First-principles data

Task: estimate the DFT-LDA result for Nb substituting for Hf in rock-salt HfC in Fm-3m (25% Nb) (remark: doubtful).
Answer: density of states within about 0.4 eV of the Fermi level 0.219 states/eV per atom

Task: estimate the r2SCAN meta-GGA result for ordered Sn0.25Si0.75 in I-42d, tetragonal.
Answer: density of states within about 0.4 eV of the Fermi level 0.364 states/eV per atom

Task: estimate the DFT (PBEsol) result for Ta2V3Si in P63/mmc.
Answer: density of states within about 0.4 eV of the Fermi level 0.967 states/eV per atom

Q: What does DFT (PBEsol) give for Ti2MoCo2Si3 in Cmcm, orthorhombic?
A: The density of states within about 0.4 eV of the Fermi level is 0.572 states/eV per atom.